DFT-r2SCAN predicts that Sb on Ge's site next to interstitial F in diamond-cubic Ge [Fd-3m] (at the measured lattice, charge 0, atom: Ge with 3 Ge at 2.43 to 2.46 Å, 1 Sb at 2.62 Å and 1 F at 2.92 Å, 2.6 Å from the defect) has a Ge Bader charge q (ground state) of 0.03 e and a defect-induced change in the Bader charge on germanium of 0.03 e.